First-principles data

crystal; space group; method; result
Rb2ZnAlAs2Br; I-4m2; r2SCAN with spin-orbit coupling; "r2SCAN spin splitting at the valence band maximum 0.000 meV; linear spin-splitting coefficient at the valence band maximum (r2SCAN) 0.00 eV Å; Rashba-like share of the spin pattern at the top of the valence band (r2SCAN meta-GGA) 0.00 %; CBM spin splitting (r2SCAN) 0.000 meV; coefficient of the k-linear term in the conduction-band-edge spin splitting calculated with r2SCAN 0.03 eV Å"
rhombohedral Mo8BS16Br3; R32, rhombohedral; r2SCAN with spin-orbit coupling; "r2SCAN spin splitting at the valence band maximum 0.000 meV; linear spin-splitting coefficient at the valence band maximum (r2SCAN) 0.00 eV Å; Rashba-like share of the spin pattern at the top of the valence band (r2SCAN meta-GGA) 0.00 %; CBM spin splitting (r2SCAN) 0.000 meV; valley splitting Δ_v of the valence band edge at the r²SCAN level 0.000 meV"
BiAsSe2S; R3m; r2SCAN with spin-orbit coupling; "r2SCAN spin splitting at the valence band maximum 150 meV; linear spin-splitting coefficient at the valence band maximum (r2SCAN) 1.96 eV Å; Rashba-like share of the spin pattern at the top of the valence band (r2SCAN meta-GGA) 100 %; uniaxial share of the spin texture around the valence band maximum, calculated with r2SCAN 50 %; overall proportion of VBM spin polarization along one axis from r2SCAN 50 %"
trigonal Ga6W7P6O24Te14; P3, trigonal; r2SCAN with spin-orbit coupling; "r2SCAN spin splitting at the valence band maximum 459 meV; CBM spin splitting (r2SCAN) 188 meV; valley splitting Δ_v of the valence band edge at the r²SCAN level 459 meV"